Calculated properties

gaseous PdF2⁺, quartet, cation of: palladium difluoride | ωB97X-D3(BJ) (remark: a ground state's spin is unsure) | Pd-F distance (center to ligand) 1.784 Å | F-Pd-F angle 180 degrees